First-principles data

Formula; Space group; Case; Method; Remark; Result
a-InGaZnO4 model prepared by cooling at 3 K/ps; -; "Zn atom (neighbours O at 1.87, 1.92, 1.98 and 2.04 Å; nearest metal Zn at 3.11 Å), undefected host, quenched structure no. 5"; HSE06 ΔSCF on r2SCAN geometries; "not checked against measurements; a learned potential made the glass"; Zn 2p core-level shift (CLS) from the mean Zn binding energy in the pristine film -0.60 eV
hexagonal TaN (tantalum nitride); #187; Ti diffusing by the vacancy mechanism, substituting for Ta, as a complex with a vacant Ta site; DFT (r2SCAN); "not checked against measurements; a lower path may be missing; activation energies built on it missed their lab check"; "barrier to migration parallel to the (001) plane 3.66 eV; E_saddle,max (solute hops) − E_min (solute–vacancy pair) 2.79 eV"
tetragonal SrPd2Sb2 (strontium palladium antimonide); #129; crystal structure from r2SCAN; PBEsol + Boltzmann transport with a constant mean free path; not checked against measurements; "orbital magnetoresistance with the field perpendicular to the current (three-axis average, field × mean free path = 100 T nm) 3.2 %; orbital magnetoresistance with the field perpendicular to the current (three-axis average, field × mean free path = 1000 T nm) 63 %; orbital Δρ/ρ (B ∥ I, three-axis average, Bℓ = 100 T nm) 1.2 %; orbital Δρ/ρ (B ∥ I, three-axis average, Bℓ = 1000 T nm) 14 %"
ZrO2 (polar orthorhombic, Pca2_1) co-doped with Gd on 6.25% and Si on 3.12% of cation sites, with charge-compensating vacancies on 1.56% of the O sublattice; -; stress-free, one Zr29Gd2SiO63 SQS, homogeneous ferroelectric reversal along the tetragonal-mediated path; HSE06 on r2SCAN+rVV10 geometries; not checked against measurements; polarization switching barrier 37.0 meV per formula unit
tetragonal YCu2Si2 (yttrium copper silicide); #139; -; r2SCAN with spin–orbit coupling + Boltzmann transport; the same calculation in r2SCAN missed its lab check; "phonon-limited electrical resistivity along a at 673 K 24.3 uOhm cm; electrical resistivity due to phonon scattering at 673 K, current along c 24.0 uOhm cm; direction-averaged phonon-limited resistivity at 673 K 24.2 uOhm cm"
polar orthorhombic HfO2 (space group 29) with cation-site La at 6.25% and compensating O vacancies on 1.56% of the O sublattice; -; zero external stress, single Hf30La2O63 SQS cell, lowest-lying free (unconstrained) switching path found, 32-f.u. cell; DFT (LDA); not checked against measurements; polarization switching barrier 42.6 meV per formula unit
one Au adatom on free-standing monolayer h-BN with a Stone-Wales defect; -; where the adatom comes to rest after approaching the upper face; r2SCAN+rVV10; "this method missed its lab check; the atom heals the defect"; z coordinate relative to the sheet's mid-plane 2.35 Å
pristine iridium (111) substrate; -; intact adsorbed Zr(NMe2)4, adsorbed at an areal density of 0.98/nm²; r2SCAN on r2SCAN+rVV10 geometries; -; Φ_(surface+adsorbate) 3.90 eV